At the r2SCAN level, RbBa3V2ReO12 [No. 164] shows a volumetric mass density of 5.07 g cm⁻³, an energy relative to competing phases of 31 meV per atom and an atomization energy per atom of 5.81 eV/atom.

According to r2SCAN, K4Ba4Bi4HfSn3O24 [I4mm] has a volumetric mass density of 7.10 g cm⁻³.